First-principles data

* PtSSe, sheet, two monolayers in the same orientation, selenium above platinum: LDA (remark: doubtful) ionization potential 6.02 eV
* ZrSnSi4C2Ge4 (Pmm2), 1 + 1 superlattice: PBE volume 19.4 Å³/atom